LDA run on NbReS2Se2 (P-6m2) finished: net magnetic moment = 0.0 μB/atom
r2SCAN run on cubic cobalt metal (Fm-3m, no. 225) finished: net magnetic moment = 1.8 μB/atom; vs experimental value: saturation moment per atom = 1.7 μB (fcc, bulk phase value)